Computed values

Formula	System	Functional	Remark	Result
non-crystalline In–Ga–Zn oxide with [In]:[Ga]:[Zn] = 1:2:1	O atom (bonded to 2 Ga and 1 Zn; 3.45 Å from the defect) at interstitial H (charge -1; as H on metal; nearest metals In at 1.8 Å, Ga at 2.2 Å, Ga at 2.7 Å, Zn at 3.1 Å and In at 3.1 Å)	LAK on r2SCAN geometries	such values missed their lab check; a learned potential made the glass; usually not the lowest form at this charge	NQCC C_Q for ¹⁷O 4.90 MHz
Hf0.5Zr0.5O2:Gd,Sc (antipolar Pbca, Gd = 3.12% of cations, Sc = 3.12% of cations, compensating V_O = 1.56% of O sites)	stress-free, Hf15Zr15GdScO63 SQS supercell, one configuration	LDA	not checked against measurements	shortest pseudocubic lattice parameter 4.974 angstrom; middle pseudocubic lattice parameter 5.036 angstrom; long-axis lattice parameter of the pseudocubic cell 5.197 angstrom
the gas-phase ligand exchange Ir(acac)(CO)2 + AlCl3 → IrCl(CO)2 + Al(acac)Cl2	acac: acetylacetonate	transition-state theory with Eckart tunneling on r2SCAN-D4//ωB97X-D3(BJ)	not checked against measurements; in ωB97M-V at 300 °C it's limited by collisions, so only an upper bound; overstated, as the saddle lies below the reactants	log10 rate constant (cm3 molecule-1 s-1, 100 °C, high-P limit) -9.6; log10 rate constant (cm3 molecule-1 s-1, 200 °C, high-P limit) -9.6; log10 rate constant (cm3 molecule-1 s-1, 300 °C, high-P limit) -9.6; log10 rate constant (cm3 molecule-1 s-1, 400 °C, high-P limit) -9.8
gas-phase reaction Al(N(CH3)2)2F → AlH(N(CH3)2)F + CH3NCH2	-	PBE0-D3(BJ)	the same calculation in ωB97M-V missed its lab check on main-group barriers; the saddle lies below the separated products	Eyring activation enthalpy at 298 K (single step) 168.3 kJ mol⁻¹; ΔS‡ at 298 K and 1 bar for one step 9 J/(mol K)
the gas-phase dissociative electron attachment e⁻ + ZrO(OH) → ZrO⁻ + OH	-	ωB97M-V//ωB97X-D3(BJ)	not checked against measurements	thermochemical threshold at 0 K 3.98 eV
non-crystalline In–Ga–Zn oxide with [In]:[Ga]:[Zn] = 1:4:1	Ga atom (neighbours O at 1.86, 1.89, 2.01 and 2.27 Å; nearest metal Zn at 3.00 Å; 1.81 Å from the defect) with the most spin in its sphere at an O vacancy holding one H (charge 0; as H on metal; the missing O was bonded to 2 Ga and 1 Zn; nearest metals Ga at 1.8 Å, Ga at 2.0 Å, Zn at 2.1 Å, Ga at 2.9 Å and Ga at 3.6 Å)	r2SCAN	not checked against measurements; a learned potential made the glass; it may ionize in a larger cell; this method's Ga and In couplings were 30 to 70% too small in two measured radicals; the isotropic part lacks core polarization; this form is never the stable one in HSE06	isotropic hyperfine parameter for ⁶⁹Ga 3810 MHz; principal hyperfine parameter Aii(⁶⁹Ga), smallest by absolute value 3746 MHz; ⁶⁹Ga HFC tensor principal value of intermediate magnitude 3748 MHz; ⁶⁹Ga hyperfine principal value (largest in magnitude) 3936 MHz
the aqueous cleavage of the Ta-O bond of TaO(OH)2-OTaO(OH)2 (a cluster model of Ta2O5) by OH⁻	3 further explicit waters, etchant at 1 mol/L, hydrolysis	LC-ωPBE-D3(BJ)/SMD//B3LYP-D4	this method missed its lab check; the metal has fewer neighbors than in many solids, so may react far more easily than its film; the metal may hold too few waters; ωB97M-V's barriers on metals are below measured ones; forms with a further bridge, which can be much lower, were left out	activation free energy at 25 °C (largest rise from the reactants or any earlier minimum) 78.7 kJ mol⁻¹; log10 of the pseudo-first-order Eyring rate constant per bond in s⁻¹ at 25 °C and 1 mol/L etchant -1.0
gas-phase reaction GaMe2(NEtMe) → GaMe2(NHMe) + C2H4	-	transition-state theory on ωB97M(2)//PBE0-D3(BJ)	not checked against measurements	log10 of the high-pressure-limit unimolecular rate constant k∞ in s⁻¹ at 200 °C -18.6; log10 of the high-pressure-limit unimolecular rate constant k∞ in s⁻¹ at 300 °C -13.0; log10 of the high-pressure-limit unimolecular rate constant k∞ in s⁻¹ at 400 °C -9.0
interstitial hydrogen in amorphous indium gallium zinc oxide (In:Ga:Zn = 2:1:3)	averaged over 5 sites with the hydroxyl O coordinated by 1 In and 2 Zn	HSE06	a learned potential made the glass; not checked against measurements	lowest single-hop barrier, charge +1, proton hopping to another O 0.66 eV
Σ5 (210)[001] symmetric tilt grain boundary in diamond-cubic C	-	RPA	not checked against measurements; a coarse k-mesh	excess energy of the grain boundary per unit area 2.858 J/m^2
a single Si adatom on Mo(110)	-	transition-state theory on PBEsol with r2SCAN+rVV10's prefactor	the same calculation in r2SCAN+rVV10 missed its lab check on barriers	hopping rate per path in the easiest direction at 25 °C 1.5 s⁻¹; hopping rate per path in the easiest direction at 100 °C 490 s⁻¹; hopping rate per path in the easiest direction at 250 °C 360000 s⁻¹; hopping rate per path in the easiest direction at 400 °C 1.4e+07 s⁻¹
organosilicate glass (SiCOH) with 25% of the bridging O atoms replaced by CH2 (Si32C16O48H32 supercell)	reaction Si-O + HCl → Si-Cl + H-O of one molecule with one Si-O bond, lowest obtained in a survey of bonds of the same type	rev-vdW-DF2 on r2SCAN+rVV10 geometries	the same calculation in r2SCAN+rVV10 missed its lab check on reaction energies; the glass is a bond-switching model	overall reaction energy from the free gas molecule and guest-free glass to the product (negative if downhill) 0.12 eV